Calculations on MnNaKO2 (space group C2/m) (temperature: 300) with r2SCAN+U yield a four-phonon contribution to the total scattering rate of heat-carrying phonons at room temperature (BTE, r2SCAN+U) of 13.3 % and a phonon mean free path at 50% cumulative lattice thermal conductivity at room temperature (BTE, r2SCAN+U) of 16.2 nm.
With r2SCAN+U, we obtain for V2Ti2O7 (space group P-1) (temperature: 300) a four-phonon contribution to the total scattering rate of heat-carrying phonons at room temperature (BTE, r2SCAN+U) of 3.0 % and a phonon mean free path at 50% cumulative lattice thermal conductivity at room temperature (BTE, r2SCAN+U) of 56.6 nm.
With r2SCAN+U, we obtain for CuGd3O6 (space group P-1) (temperature: 300) a four-phonon contribution to the total scattering rate of heat-carrying phonons at room temperature (BTE, r2SCAN+U) of 11.4 %, a phonon mean free path at 50% cumulative lattice thermal conductivity at room temperature (BTE, r2SCAN+U) of 21.5 nm and an enhancement of lattice thermal conductivity by isotopic purification at room temperature (r2SCAN+U) of 0.45 %.
Calculations on CuRbO2 (space group Cmcm) with r2SCAN+U yield a four-phonon contribution to the total scattering rate of heat-carrying phonons at room temperature (BTE, r2SCAN+U) of 17.9 %.
Calculations on Fe4CoZnO8 (space group R3m) (temperature: 300, grain: 50) with r2SCAN+U yield a four-phonon contribution to the total scattering rate of heat-carrying phonons at room temperature (BTE, r2SCAN+U) of 4.8 %, a phonon mean free path at 50% cumulative lattice thermal conductivity at room temperature (BTE, r2SCAN+U) of 135.3 nm and a normalised phonon thermal conductivity κ_ph/κ_ph,bulk at grain size d = 50 nm and T = 300 K (r2SCAN+U) of 35.1 %.
Calculations on Fe2MgCu3O8 (space group C2/m) (temperature: 300, grain: 20) with r2SCAN+U yield a four-phonon contribution to the total scattering rate of heat-carrying phonons at room temperature (BTE, r2SCAN+U) of 3.2 % and a phonon mean free path at 50% cumulative lattice thermal conductivity at room temperature (BTE, r2SCAN+U) of 87.1 nm.
Calculations on NiLi2O3 (space group C2/m) with r2SCAN+U yield a four-phonon contribution to the total scattering rate of heat-carrying phonons at room temperature (BTE, r2SCAN+U) of 14.3 %.
With r2SCAN+U+rVV10, we obtain for A-site-ordered perovskite Fe4Cu3NdO12 a four-phonon contribution to the total scattering rate of heat-carrying phonons at room temperature (BTE, r2SCAN+U) of 3.3 %.
Calculations on ZrGd2O5 (space group P21/c) (temperature: 300) with r2SCAN+U yield a four-phonon contribution to the total scattering rate of heat-carrying phonons at room temperature (BTE, r2SCAN+U) of 17.7 % and a phonon mean free path at 50% cumulative lattice thermal conductivity at room temperature (BTE, r2SCAN+U) of 19.6 nm.
Calculations on Mg2Mo3O8 (space group P63mc) with r2SCAN+U yield a four-phonon contribution to the total scattering rate of heat-carrying phonons at room temperature (BTE, r2SCAN+U) of 1.6 % and an enhancement of lattice thermal conductivity by isotopic purification at room temperature (r2SCAN+U) of 5.5 %.
With r2SCAN+U+rVV10, we obtain for Ti3Ca4O10 (space group Pbca) a four-phonon contribution to the total scattering rate of heat-carrying phonons at room temperature (BTE, r2SCAN+U) of 7.7 % and a phonon mean free path at 50% cumulative lattice thermal conductivity at room temperature (BTE, r2SCAN+U) of 12.7 nm.
Calculations on Mn3Ni2O8 (space group P63mc) (temperature: 300) with r2SCAN+U+rVV10 yield a four-phonon contribution to the total scattering rate of heat-carrying phonons at room temperature (BTE, r2SCAN+U) of 3.0 % and a phonon mean free path at 50% cumulative lattice thermal conductivity at room temperature (BTE, r2SCAN+U) of 32.6 nm.